Simulation summary

crystal, space group, method, remark, formation energy [eV/atom]
CsInBr3, R-3, GAM, doubtful: it includes the strain energy of another functional's geometry, -1.26
Sc2ZrPd3, P4/mmm, r²SCAN, -, -0.81
MnFe3Co4Ni8, Pmm2, LDA, doubtful: it includes the strain energy of another functional's geometry, -0.01
NiAu4, I4/m, r2SCAN-L, doubtful: it includes the strain energy of another functional's geometry, 0.08